First-principles data

1. LiYRhSb [F-43m]: DFT-PBEsol bulk modulus B 107 GPa
2. TiPdAuIn [F-43m]: r2SCAN+D3(BJ)-ATM+SOC atomic volume 17 Å³ per atom